Compound & Symmetry & System & Theory & Remark & Result \\
\hline
Ba2PdCu3Sb4 & C222 & Sn substituting for Sb (site 2 of 3), 1 in 12 & HSEsol & - & DOS within ~0.4 eV of EF 0.320 states/eV per atom \\
cubic InNb3 & Pm-3n & Ag substitutional on In, 1 in 8 & DFT (PBEsol) & - & DOS within ~0.4 eV of EF 1.284 states/eV per atom \\
wolframite-type FeMoO4 & P2/c & (001) surface, 7.3 Å film & HSE06 hybrid DFT & doubtful: the cells may be in different spin or electronic states, so their differences needn't come from the stated change & IP 6.59 eV \\
monoclinic Sn3CuNi3 & Cm & - & DFT (PBEsol) & - & elastic Debye temperature θD 278.9 K \\
Nb5Ni & - & (010) film, about 13 Å thick ({110} on the underlying cubic axes), with Ta for the outermost Nb & DFT (PBEsol) & - & workfunction 4.73 eV \\
hexagonal Al5Co2 & P6_3/mmc & In substitutional on Al (next to 10 Al and 3 Co), 1 in 20 & r2SCAN+rVV10 & - & substitutional energy 0.92 eV \\
tetragonal CuRh5Fe4 & P4/mmm & - & r2SCAN meta-GGA & - & DOS within ~0.2 eV of EF 0.392 states/eV per atom; near-EF spin polarization -51.17 %; highest spin magnetic moment among all atomic sites 3.484 μB \\
LaRuIrB2 & I-4m2 & Mn substituting for Ru, 20% Mn & r2SCAN meta-GGA & - & DOS within ~0.4 eV of EF 0.437 states/eV per atom \\
orthorhombic HfAgYS4 & Imma & Ta substitutional on Hf, 12.5% Ta & mBEEF & - & cell spin magnetic moment 1 μB; highest spin magnetic moment among all atomic sites 0.561 μB \\
HfCrS2Te2 & P2/m & - & HSE06 hybrid DFT & - & highest spin magnetic moment among all atomic sites 3.056 μB \\
tetragonal Ga6Y & P4/nbm & (101) face, 4.6 Å film & PET-OMAD-S (machine-learned potential) & - & γ_surf 0.87 J/m2 \\
cubic MnCrVTi & F-43m & (110) face, 4.1 Å film & r2SCAN-L & - & calculated electronic band gap 0.00 eV \\
rhombohedral ordered MoSe1.5Te0.5 & R3m & neutral Se vacancy (site 1 of 3), 24-atom cell, from the pure elements & rev-vdW-DF2 & - & energy of formation 3.10 eV \\
orthorhombic scandium monogermanide & Pnma & - & DFT (PBEsol) & - & DOS within ~0.2 eV of EF 0.462 states/eV per atom \\
tetragonal Au2Pd2V & I4/mmm & (110) face, 3.9 Å film & HSE06 hybrid DFT & - & calculated electronic band gap 0.00 eV \\
hexagonal Al2FeZr6 & P-62m & neutral Al vacancy, 27-atom cell, from the pure elements & SevenNet-0 (machine-learned potential) & - & energy of formation 1.87 eV \\
tetragonal HfSc2Mg & P4/mmm & neutral Hf-on-Mg antisite defect, 48-atom cell & HSEsol & - & DOS within ~0.4 eV of EF 0.791 states/eV per atom \\
tetragonal AlPd2ScSr & I-4m2 & neutral interstitial O, 25-atom cell & MS-B86bl & - & DOS within ~0.4 eV of EF 0.590 states/eV per atom \\
tetragonal Cu2MnMgS4 & I-42m & - & HSE06 hybrid DFT & - & DOS within ~0.2 eV of EF 0.266 states/eV per atom; near-EF spin polarization 100 %; highest spin magnetic moment among all atomic sites 4.029 μB \\
NiPd3Fe2 & - & thin (100)-oriented layer, about 12 Å thick ({112} on the underlying tetragonal axes), with Mn for the outermost Fe & r2SCAN meta-GGA & - & workfunction 4.20 eV \\
monoclinic Pt8Fe2Mn & C2/m & (100) face, 13.3 Å film & HSE06 hybrid DFT & - & DOS within ~0.2 eV of EF 0.445 states/eV per atom; near-EF spin polarization -32.06 %; highest spin magnetic moment among all atomic sites 4.344 μB \\
monoclinic zirconium germanate & P2_1/c & (010) face, 7.0 Å film & DFT-LDA & - & IP 7.68 eV \\
hexagonal Co3CeB2 & P6/mmm & neutral Ce vacancy, 36-atom cell & HSE06 hybrid DFT & - & DOS within ~0.4 eV of EF 0.343 states/eV per atom \\
V6TeSe3 & Amm2 & - & rev-vdW-DF2 & doubtful: it relaxed to a cell whose proportions differ from the given one's by over 8% & formation enthalpy -0.45 eV/atom \\
rhombohedral PdPtSi4 & R-3m & (11-20) face, 6.1 Å film & r2SCAN meta-GGA & - & average nearest-neighbour interatomic distance 2.459 angstrom; distance between the top and bottom atomic planes of the slab 4.294 angstrom; shortest interatomic distance 2.402 angstrom \\
La2SnO & P4/nmm & - & r2SCAN meta-GGA & - & lattice parameter a 4.774 angstrom; unit-cell edge length c 9.358 angstrom; calculated density 6.423 g cm⁻³; average nearest-neighbour interatomic distance 2.671 angstrom; shortest interatomic distance 2.385 angstrom \\
tetragonal Ga2Al4FeY2 & I4/mmm & - & r2SCAN meta-GGA & doubtful & bulk modulus K 87 GPa \\
ZnAg4Ca5 & - & thin (101)-oriented layer, about 7 Å thick ({510} on the underlying cubic axes), with Au for the outermost Ag & N12 & - & DOS within ~0.2 eV of EF 0.644 states/eV per atom \\
hexagonal Ga2Cu3Mg & P6_3/mmc & Sn substitutional on Mg, 1 in 6 & HSE06 hybrid DFT & - & DOS within ~0.4 eV of EF 0.258 states/eV per atom \\
monoclinic Bi4AgCuPt2 & P2/m & - & r2SCAN meta-GGA & - & calculated density 12.37 g cm⁻³; average nearest-neighbour interatomic distance 2.789 angstrom; average distance between Ag and its 8 nearest neighbours 2.940 angstrom; average distance between Cu and its 8 nearest neighbours 2.887 angstrom \\
tetragonal TaSiC2 & P-4m2 & Zr substitutional on Ta, 1 in 8 & MVS & - & DOS within ~0.4 eV of EF 0.228 states/eV per atom \\
AgAlTe2 & I-42d & W substituting for Ag, 1 in 8 & AM05 & doubtful: a missing or small moment may come from starting with too little spin, or none & cell spin magnetic moment 0.976 μB; highest spin magnetic moment among all atomic sites 0.544 μB \\